Formula & Space group & System & Functional & Remark & Result \\
\hline
La,F-codoped polar orthorhombic HfO$_2$ (Pca2₁) with La on 6.25% of cation sites and F on 3.12% of anion sites & - & σ = 0, Hf$_{30}$La$_2$O$_{62}$F$_2$ SQS (one configuration), monodomain, direction 1 = longest axis, direction 3 = +P defined from the fluorite structure & DFT (r2SCAN) & not checked against measurements & piezoelectric strain coefficient d$_{33}$ -1.8 pm/V; piezoelectric strain coefficient d$_{31}$ -5.0 pm/V; piezoelectric strain coefficient d$_{32}$ -1.1 pm/V; piezoelectric strain coefficient d$_{15}$ -4.3 pm/V; piezoelectric strain coefficient d$_{24}$ 7.4 pm/V; piezoelectric strain coefficient d33,f of a laterally clamped film, along c -3.52 pm/V \\
MoOBr* dissociation to MoBr* + O* over O-precovered (12.1 nm⁻²), Si-terminated tetragonal MoSi$_2$(112) & - & A = 1.24 nm² & r2SCAN+rVV10//rev-vdW-DF2 & the same calculation in rev-vdW-DF2 missed its lab check on clean surfaces' barriers; the surface itself rearranges; the layer rearranges into a higher form than its reference, and a lower one may exist; the layer has a lower arrangement that the search missed; the barrier may be too high, as the path starts above the reactants' lowest state; may include a further rebuilding of the surface & activation energy from the adsorbed reactant 2.30 eV \\
the gas-phase dissociative ionization e⁻ + ReO3Me → ReO3 + CH3⁺ + 2 e⁻ & - & - & PBE0-D3(BJ)//ωB97X-D3(BJ) & not checked against measurements & thermodynamic threshold (T = 0 K) 13.47 eV \\
amorphous InGaZnO4 & - & mean spectrum of 8 random O atoms, defect-free, quenched sample 1, 1 eV broadening, energy scale calibrated to ZnO's measured peak & r2SCAN with a full core hole & such values missed their lab check; a learned potential made the glass & O K-edge absorption threshold (taken at a cross-section of 0.25 Mb) 532.03 eV; centroid energy of the O K-edge absorption spectrum between 528 and 548 eV 538.51 eV; photon energy at the only peak of the oxygen K-edge X-ray absorption spectrum 533.9 eV \\
reaction C$_6$H$_6$NO$_2$⁺(aq) ⇌ C$_6$H$_5$NO$_2$(aq) + H⁺(aq) & - & ligand, in any protonation state: picolinate & ωB97M-V/SMD//B3LYP-D4 with 12 explicit outer waters & the method's mean absolute error on like measurements is 1.1 log units & −log₁₀ K$_a$ (T = 25 °C) 0.9; standard reaction Gibbs energy at 25 °C 5.0 kJ mol⁻¹ \\
TiAl$_3$ & I4/mmm & migration of the H interstitial, rate-limiting transition state for 3D diffusion, H adjacent to 3 Al & DFT (r2SCAN) & - & net Bader charge of hydrogen -1.07 e; H Bader volume 7.5 Å3 \\
amorphous indium-gallium oxide (1:1 In:Ga) & - & O atom (bonded to 2 In and 2 Ga; 2.98 Å from the defect) at an O vacancy holding one H (charge +1; as H on metal; the missing O was bonded to 3 In and 1 Ga; nearest metals Ga at 1.8 Å, In at 2.3 Å, In at 2.4 Å, Ga at 3.2 Å and In at 3.3 Å) & DFT (r2SCAN) & not checked against measurements; a learned potential made the glass; without the cell's charged background, about 0.2 eV higher per unit of positive charge; with the core hole its sign may differ & initial-state O 1s core-level shift (CLS) from the mean O binding energy in the defect-free film 0.18 eV; O 1s binding energy shift without final-state effects, relative to the same atom in the absence of the defect 0.04 eV \\
HF attack on a GeF$_3$-SiH$_3$ cluster representing SiGe with Ge–Si bond rupture in aqueous medium & - & microsolvated by 3 extra waters, 1 mol/L etchant, associative route & ωB97M-V/SMD//B3LYP-D4 & this method missed its lab check; the change with temperature is unreliable; ωB97M-V's barriers for Ge and SiGe are far above those from measured etch rates & Gibbs free energy of activation ΔG‡ at 80 °C for the greatest climb from the reactants or any previously reached minimum 191.1 kJ mol⁻¹; per-bond log10 TST rate (rate in s⁻¹) for 1 M etchant at T = 80 °C -15.4 \\
Sr$_3$Sn$_2$O$_7$ (Ruddlesden-Popper) & - & cell and ions fully relaxed at 0 GPa, Cmc2₁, Ruddlesden-Popper prototype axes ordered a ≤ b & DFT (LDA) & this method missed its lab check & lattice parameter a 4.019 Å; lattice constant b 4.019 Å; c 20.409 Å; unit-cell volume per formula unit (V/Z) 164.83 Å3 \\
H-passivated Si(100)-2×1 with each dimer atom bonded to one H & - & reaction Si-H* + Ru(dmbd)(CO)3 → Si-Ru(CO)3(dmbd·H)* (Ru(dmbd)(CO)3 = tricarbonyl(2,3-dimethylbutadiene)ruthenium), A = 1.18 nm², P = 10 Pa & transition-state theory on rev-vdW-DF2//r2SCAN+rVV10 & this method missed its lab check on sticking probabilities; the product can fall back, so it assumes a further step that takes 1 s; the saddle may be that of another motion & log10(r$_{net}$ / s⁻¹) per site at 150 °C, competing reactions neglected -13.3; log10(r$_{net}$ / s⁻¹) per site at 250 °C, competing reactions neglected -13.1; log10(r$_{net}$ / s⁻¹) per site at 350 °C, competing reactions neglected -13.2; log10(r$_{net}$ / s⁻¹) per site at 450 °C, competing reactions neglected -13.3 \\
an O vacancy in a stack of amorphous Al2O3 between Ru(0001) electrodes & - & 2.1 Å from the electrode's outer plane at interface 1, at a site bonded to 2 Al + 1 Ru, 10.5×10¹³ per cm² & LAK & one site in one model; not checked against measurements & defect formation energy for electrons exchanged with the electrode Fermi level, with respect to O$_2$ molecules 3.93 eV; O scavenging energy with the electrode interior taking up this site's O interstitially (negative = energy gain) 4.95 eV; ΔE(O: this site → nearer interface), negative if favorable 0.94 eV \\
hydroxylated bixbyite Y2O3(111), with 3.1 bridging OH per nm² & - & reaction OH* + EtSH → SEt* + H2O (surface group's replacement), 1.94 nm² cell & r2SCAN+rVV10 & the saddle may be that of another motion & transition-state interatomic distance of the H–O bond made in the reaction 2.39 Å; transition-state interatomic distance of the Y–S bond made in the reaction 3.02 Å; d(S–H) at the TS (bond cleaved) 1.35 Å; length of the shortest of 3 scissile Y–O bonds in the TS geometry 2.37 Å; TS bond length r(Y–O), longest of 3 bonds broken in the reaction 3.41 Å; lower bound on the imaginary vibrational wavenumber of the transition state 45 cm⁻¹ \\
pair of neutral Ba atoms in vacuum & - & lowest electronic state found, head-on collision, vs. center-of-mass energy & scalar-relativistic PBE0 & not checked against measurements & r$_{min}$(E = 1 eV) 2.705 Å; r$_{min}$(E = 3 eV) 2.410 Å; r$_{min}$(E = 10 eV) 2.075 Å; r$_{min}$(E = 30 eV) 1.749 Å; r$_{min}$(E = 100 eV) 1.380 Å; r$_{min}$(E = 300 eV) 1.043 Å \\
Zr$_2$Ni$_3$Si$_4$ & Cmce & r2SCAN-relaxed structure, a < c < b & hybrid DFT (HSE06) & - & a-axis ρ₀λ figure of merit in the constant-mean-free-path approximation 15.0 ×10⁻¹⁶ Ω m²; b-axis ρ₀λ figure of merit in the constant-mean-free-path approximation 39.5 ×10⁻¹⁶ Ω m²; product of bulk resistivity and electron mean free path for current along c, with constant mean free path 18.5 ×10⁻¹⁶ Ω m²; ρ×λ figure of merit (constant mean free path, from the isotropic average of the conductivity tensor) 20.5 ×10⁻¹⁶ Ω m² \\
ferroelectric orthorhombic HfO$_2$ & - & Sc incorporated on the Hf sublattice, global-minimum configuration found for each charge state & hybrid DFT (HSE06) & not checked against measurements & relaxation volume for q = -1, E$_F$ at the VBM 0.8 Å3; relaxation volume in charge state -1 with the Fermi level at the conduction band minimum -0.6 Å3; strain derivative of the defect formation energy, dE_f/dε, for biaxial tension in the (001) plane, q = -1, E$_F$ at the VBM -5 meV/%; strain sensitivity of the charged-state formation energy at the VBM, q = -1, uniaxial tensile stress along [100], signed per unit tensile strain 21 meV/% \\
Mo & Im$\bar{3}$m & tensile axis [111], superimposed isotropic tension held at 2 GPa, remaining stresses relaxed, with the hydrostatically expanded crystal as the stress and strain reference & DFT (PBEsol) & not checked against measurements; in r2SCAN an instability sets in before the peak & ideal tensile strength (first maximum of the true stress) 31.1 GPa; engineering strain at the peak of the tensile stress–strain curve 22.5 % \\
gaseous CuH(dmap) & - & name: (1-dimethylamino-2-propoxo)hydridocopper & PBE0-D3(BJ)//ωB97X-D3(BJ) & not checked against measurements; the double hybrid and the other functionals disagree & E(neutral) − E(anion) with both at the neutral equilibrium geometry 1.02 eV; anion VDE 2.13 eV \\
H/Ge(111) at a coverage of one H on every top-layer Ge atom & - & etch step (*Ge)GeF3 + HF(g) → *GeH + GeF4(g) (HF breaking the last Ge-Ge back bond; once the site has reacted with 2 HF), in-plane cell area of 1.25 nm² & r2SCAN+rVV10 & - & ZPE correction to the reactant adsorption energy 0.07 eV \\
dissociative electron ionisation of an isolated ZrClI molecule into ZrCl⁺, atomic iodine and 2 outgoing electrons & - & - & PBE0-D3(BJ)//ωB97X-D3(BJ) & not checked against measurements & thermodynamic threshold (T = 0 K) 10.48 eV \\
dissociative electron ionisation of an isolated ZrClBr molecule into ZrCl⁺, atomic bromine and 2 outgoing electrons & - & - & B2GP-PLYP-D3(BJ)//ωB97X-D3(BJ) & not checked against measurements & thermodynamic threshold (T = 0 K) 11.29 eV \\
process Mo(NH$_2$)Cl$_5$(a) → Mo(HCl)(NH)Cl$_4$(a) on a β-Mo$_2$N(001) slab terminated by Mo/N & - & - & RPBE//rev-vdW-DF2 & only an estimate, as no saddle converged; further bonds break past the saddle & activation energy from the adsorbed reactant 1.83 eV \\
amorphous In-Ga-Zn-O (In:Ga:Zn = 1:2:1) & - & Zn atom (neighbours O at 1.92, 1.97 and 1.98 Å; H at 1.68 Å; nearest metal Ga at 3.04 Å; 1.68 Å from the defect) at interstitial H (charge -1; as H on metal; nearest metals Zn at 1.7 Å, In at 2.0 Å, In at 2.6 Å, Zn at 3.0 Å and Ga at 3.1 Å) & r2SCAN ΔSCF & not checked against measurements; a learned potential made the glass; usually not the lowest form at this charge; without the cell's charged background, about 0.2 eV higher per unit of positive charge & ΔBE(Zn 2p) relative to the Zn mean in the defect-free film 0.08 eV \\
gas-phase reaction Si(NHEt)(OMe)3 → Si(NH2)(OMe)3 + C2H4 & - & - & transition-state theory on r2SCAN-D4//PBE0-D3(BJ) & not checked against measurements & log10 of the high-pressure-limit rate constant in s⁻¹ at 200 °C -19.1; log10 of the high-pressure-limit rate constant in s⁻¹ at 300 °C -13.4; log10 of the high-pressure-limit rate constant in s⁻¹ at 400 °C -9.4 \\
CH$_3$CH$_2$CH$_3$(ads) → CH$_3$CHCH$_3$(ads) + H(ads) on C54-TiSi$_2$(131) (Si/Ti termination, a < b < c) & - & - & harmonic transition-state theory on r2SCAN+rVV10//rev-vdW-DF2 & the same calculation in rev-vdW-DF2 missed its lab check on barriers & lg(k$_{fwd}$/s⁻¹) at 200 °C 3.9; lg(k$_{fwd}$/s⁻¹) at 300 °C 5.3; lg(k$_{fwd}$/s⁻¹) at 400 °C 6.4; lg(k$_{rev}$/s⁻¹) at 300 °C, site-normalised, unit coverages 8.0; log10 of the fraction of gas-phase collisions with the surface that lead to reaction at 300 °C -4.2 \\
CH$_3$CH(a) → CH$_3$C(a) + H(a) on the Si-terminated (112) face of the tetragonal polymorph of WSi$_2$ & - & - & rev-vdW-DF2 & not checked against measurements; the surface itself rearranges & energy of reaction with all species adsorbed separately -0.35 eV \\
gas-phase reaction AsCl → As + Cl & - & - & ωB97M-V//PBE0-D3(BJ) & - & bond dissociation enthalpy, ΔH_298 309.5 kJ mol⁻¹; Gibbs free energy of reaction at 298 K and 1 bar 282 kJ mol⁻¹; Gibbs free energy of reaction at 500 K and 1 bar 264 kJ mol⁻¹; Gibbs free energy of reaction at 700 K and 1 bar 244 kJ mol⁻¹ \\
amorphous Si3N4 with 4.3 NH2 and 4.3 NH per nm² & - & Mo(CO)6 adsorbed on a full inhibitor layer of acetylacetone (enol) (bound by Hacac + NH2* → C5H7O2* + NH3; 3.4 per nm²), less one molecule per cell,, 1.16 nm² cell & HSE06-D3(BJ)//r2SCAN+rVV10 & not checked against measurements; one patch of a glass that a learned potential made; the slab has a lower form & molecular adsorption energy (negative if bound) -0.62 eV \\
an isolated pair of neutral Ni and Re atoms & - & lowest electronic state found & scalar-relativistic r2SCAN & - & ε$_{HOMO}$(R = 0.35 Å) -5.50 eV; ε$_{HOMO}$(R = 0.4 Å) -4.98 eV; ε$_{HOMO}$(R = 0.45 Å) -4.51 eV; ε$_{HOMO}$(R = 0.5 Å) -4.86 eV; ε$_{HOMO}$(R = 0.6 Å) -4.51 eV; ε$_{HOMO}$(R = 0.7 Å) -5.10 eV \\
bixbyite In$_2$O$_3$ & - & interstitial O, charge 0, atom: O with 1 O at 1.50 Å and 2 In at 2.09 to 2.16 Å, part of the defect & PBEsol ΔSCF on r2SCAN geometries & such values missed their lab check & O 1s core-electron binding energy shift (ΔCEBE) relative to the pristine lattice 1.55 eV \\
perovskite (CaTiO$_3$)_8 containing 4 Ca-site La and 4 Ti-site Al & - & 1 SQS cell, stress = 0 & DFT (PBEsol) & not checked against measurements; the perovskite cell's tilts and polarity may come from its cation order & energy of formation from the perovskites, 0.5 CaTiO$_3$ + 0.5 LaAlO$_3$ 65.2 meV per formula unit \\
gaseous ZnF(NH2) & - & name: amidofluorozinc & ωB97X-D3(BJ) & - & zero-point energy 0.727 eV; smallest harmonic wavenumber 160 cm⁻¹; highest harmonic frequency ω$_{max}$ 3664 cm⁻¹ \\
gas-phase dissociative ionization e⁻ + MoMeCl3 → MoCl3 + CH3⁺ + 2 e⁻ & - & - & ωB97M-V//ωB97X-D3(BJ) & not checked against measurements & thermodynamic threshold (T = 0 K) 11.96 eV \\